Computed values

Crystal & System & Method & Remark & Ionisation energy (polarization's positive face) [eV] & Ionisation energy (polarization's negative face) [eV] & Electron affinity (polarization's positive face) [eV] & Electron affinity (polarization's negative face) [eV] & Calculated band gap (counting any surface states) [eV] \\
\hline
polar o-phase (Pca21) ZrO$_{2}$ (111) film with 5 layers of metal ions and vacuum on both sides & c as the polar axis, 2 surface oxygen exchanged one-for-one for NH on each side per 46 Å² cell & one-shot HSE06 on r2SCAN+rVV10 orbitals and geometries & not checked against measurements; sensitive to the arrangement of H; the k-mesh can miss a band edge & 5.42 & 6.83 & 1.30 & 2.71 & 4.12 \\